compound	space group	case	functional	remark	result
free-standing Hf0.5Zr0.5O2 slab (parent phase: polar orthorhombic Pca21, orientation: (010), cation layers: 6)	-	polar axis: c, ordering: alternate Hf/Zr planes, surface substitution: O → NH, count on each face: 1 per 27 Å² cell	r2SCAN+rVV10	not checked against measurements; the bare film is only metastable	E(products) − E(reactants) per O replaced by NH when the bare slab reacts with NH3 and liberates H2O 1.190 eV
A-La2O3	-	oxygen-germanium pair (O_i–Ge_La), charge 0, spin 1/2, about C1 symmetry, nucleus: La with 7 O at 2.36 to 2.72 Å, 2.63 Å from the atom with the most spin	DD-PBE0 on HSE06 geometries	this charge is never the stable one; the isotropic part lacks core polarization	¹³⁹La Fermi contact hyperfine coupling -10.8 MHz; anisotropic ¹³⁹La hyperfine coupling constant b (A∥ = a + 2b) -1.06 MHz
Si-I	-	platinum-gallium pair (PtSi–GaSi), most stable configuration of each charge state	DD-r2SCAN	-	relaxation volume at charge +1, Fermi level at the top of the valence band 1.6 Å^3; relaxation volume in charge state +1 with the Fermi level at the conduction band minimum -1.1 Å^3; strain derivative of the defect formation energy, dE_f/dε, for biaxial tension in the (001) plane, q = +1, EF at the VBM -13 meV/%; lowest slope of formation energy vs. tensile strain among defect orientations, uniaxial stress along [110], charge +1, Fermi level at the valence band maximum -11 meV/%; max. dE_f/dε over orientations (uniaxial stress ∥ [110], tensile ε > 0, q = +1, EF = E_VBM) -1 meV/%
interstitial H near the interface of Al2O3 on Al0.25Ga0.75N(0001)	-	4.6 Å into the amorphous Al2O3 from interface 2, the N face, (000-1), of Al0.25Ga0.75N against Al2O3, bonded to 1 O at charge +1, bonded to 2 Al at charge -1	r2SCAN	one site in one model; one charge is only metastable; its depth differs with its charge; the same calculation in HSE06 missed its lab check	ε(+1/0) − E_VBM, Al0.25Ga0.75N 4.10 eV
MgO(111) after fluorination, with 13.1 bridging F/nm², plus 2.2 HF/nm² adsorbed	-	removal of one surface atom as H2O(g), in-plane supercell area: 0.92 nm2	RPBE//r2SCAN+rVV10	not checked against measurements; an upper bound	ΔE_removal at the most favorable site found, with any ligands drawn from the surface 1.93 eV
α-quartz SiO2(0001) surface with a geminal silanol density of 9.7 nm⁻²	-	ordered monolayer of the aminosilane C15H36N2Si (O-H* + R-SiMe2(NMe2) → O-SiMe2R* + HNMe2, R = 11-aminoundecyl)	optB88-vdW on rev-vdW-DF2 geometries	this kind of calculation missed its lab check	most stable coverage by energy per molecule (among 1.95, 2.44 and 3.25) 1.95 molecules/nm²
monoclinic ZrO2	P21/c	fluorine-chlorine pair (F_i–Cl_O), most stable configuration of each charge state	r2SCAN	not checked against measurements	relaxation volume at charge -1, Fermi level at the top of the valence band 11.4 Å^3; relaxation volume in charge state -1 with the Fermi level at the conduction band minimum 11.3 Å^3
near-interfacial O vacancy in the Al2O3/InP(001) heterostructure (In-terminated substrate)	-	1.1 Å into the amorphous Al2O3 from interface 1, the upper cation-terminated (001) face of InP against Al2O3, at a site bonded to 2 Al + 1 In	HSE06	one site in one model; shallow levels aren't counted; a lower structure may be missing	lowest-energy charge state with the Fermi level at the InP valence band edge 2 e; stable charge state for the Fermi level at the InP conduction band minimum 0.00 e
H2 adsorbed on a (211) iridium surface already carrying 2.2 ethylcyclopentadienyl ligands per square nanometer	-	periodic surface cell of 1.82 square nanometres	r2SCAN+rVV10//rev-vdW-DF2	the same calculation in rev-vdW-DF2 missed its lab check on clean surfaces; an adsorbed state may be short-lived; it may split as it lands; the clean surface's cell may differ in width	ΔΔE_ads vs. clean surface (positive = weaker binding) 0.01 eV
amorphous oxide of Ga and Zn in the atomic ratio 1:2	-	O atom (bonded to 2 Ga and 1 Zn; 3.98 Å from the defect) at an O vacancy (charge +2; the missing O was bonded to 2 Ga and 1 Zn; nearest metals Zn at 2.8 Å, Ga at 2.9 Å, Ga at 3.0 Å, Zn at 3.0 Å and Ga at 3.3 Å)	r2SCAN	not checked against measurements; a learned potential made the glass; includes a lasting rearrangement of the glass; without the cell's charged background, about 0.2 eV higher per unit of positive charge; with the core hole its sign may differ	initial-state O 1s core-level shift (CLS) from the mean O binding energy in the defect-free film 0.30 eV; initial-state O 1s core-level shift (CLS) from the same atom's binding energy in the pristine structure 0.14 eV
layered hexagonal (held flat) AlN with Ca on 8.33% of the cation sites and Ti on 8.33% of the cation sites	-	clamped to the wurtzite phase's (0001) plane at 0% biaxial strain, one quasi-random Al40Ca4Ti4N48 cell	LDA	not checked against measurements	cell parameter a 3.162 Å; cell length c 4.410 Å
intermediate of the gas-phase ligand exchange Ir(hfac)(CO)2 + AlCl3 → IrCl(CO)2 + Al(hfac)Cl2	-	singlet, with both the old and the new bonds; hfac: hexafluoroacetylacetonate	r2SCAN-D4//ωB97X-D3(BJ)	not checked against measurements	enthalpy minus the summed enthalpies of the isolated reactants, all at 298 K -91.1 kJ mol⁻¹